{"compound": "Cs2Hg3I8", "space_group": "Cm, no. 8", "system": "using the r2SCAN-rVV10 relaxed structure", "method": "r2SCANh", "computed band gap [eV]": 2.62}
{"compound": "columbite manganese niobate", "method": "B3LYP", "computed band gap [eV]": 4.02}